Formula, Case, Functional, Remark, dTS(Mo–C) of the bond cleaved in the reaction [angstrom], Lower bound on the imaginary frequency of the transition state [cm⁻¹], ZPE(TS) − ZPE(separated reactants) [eV]
"TiC (100), bare", "reaction Mo(CO)6 → Mo(CO)5* + CO*, 1.21 nm² supercell", r²SCAN+rVV10, the saddle may be that of another motion, 2.87, 107, 0.06